First-principles data

crystal  space group  system  functional  remark  result  expt.
tetragonal Rb2AgZrOF5  I4mm, No. 107  -  r2SCAN  -  calculated band gap E_g 3.22 eV  -
tetragonal SrPd2P4  I4/mmm, No. 139  -  HSE06  -  calculated band gap E_g 0.00 eV  -
triclinic Ca2V2O7  P-1, No. 2  -  SevenNet-l3i5 (machine-learned potential)  -  atomic volume 13.8 Å^3/atom  -
monoclinic FeNi2Te4  C2/m, No. 12  +3% biaxial strain in the (001) plane, other dimensions held  r2SCAN  -  frequency of the lowest Γ-point optical mode (negative values denote imaginary frequencies) 60.46 cm^-1  -
tetragonal Cd2SeS  P-4m2, No. 115  4 + 4 superlattice  PBE0  -  calculated band gap E_g 2.30 eV  -
monoclinic Cs4AuAgAs2  C2/m, No. 12  -  PET-MAD-S 1.6 (machine-learned potential)  -  atomic volume 36.7 Å^3/atom  -
monoclinic K2Cd2SPo2  C2/m, No. 12  -  M06-HF  -  calculated band gap E_g 6.56 eV  -
hexagonal VCrIr3Mn3  P-6m2, No. 187  -  r2SCAN  doubtful: a missing or small moment may come from starting with too little spin, or none; without LO-TO splitting  maximum zone-center phonon frequency (no LO-TO splitting) 283 cm^-1  -
trigonal Ta3NbN2  P3m1, No. 156  -  optPBE-vdW  -  DOS within ~0.2 eV of E_F 0.442 states/eV per atom  -
hexagonal Sc2AuZnSi2  P-6m2, No. 187  on the lattice of La2AuZnSi2  SevenNet-0 (machine-learned potential)  -  frequency of the lowest Γ-point optical mode (negative values denote imaginary frequencies) -36.85 cm^-1  -
cubic W3Ru  Pm-3n, No. 223  -  PET-OMAD-S (machine-learned potential)  -  atomic volume 15.3 Å^3/atom  -
3R-TaS2  R3m  -2% uniaxial strain along [0001]  LAK  -  calculated band gap E_g 0.00 eV  -
tetragonal MoW7  P4/mmm, No. 123  -  PBEsol+DMFT  -  largest paramagnetic-state d-shell local moment at long times 0.000 Bohr magnetons; maximum instantaneous local moment of a d shell 1.712 Bohr magnetons; quasiparticle mass enhancement factor m*/m_b 1.012  -
alpha-As2Te3  C2/m, No. 12  +2% biaxial strain in the (001) plane  DD-r2SCANH  -  calculated band gap E_g 0.54 eV  unstrained As2Te3 (monoclinic, C2/m): band gap 1.0 eV (0 K)
orthorhombic AuSn2  Pnnm, No. 58  +1.5% biaxial strain in the (010) plane  LDA (VWN)  -  DOS within ~0.2 eV of E_F 0.448 states/eV per atom  -
cubic Ta3NbCo4Ge4  P-43m, No. 215  -0.5% uniaxial strain along [110]  MACE-MPA-0+D3(BJ) (machine-learned potential)  -  frequency of the lowest Γ-point optical mode (negative values denote imaginary frequencies) 102.0 cm^-1  -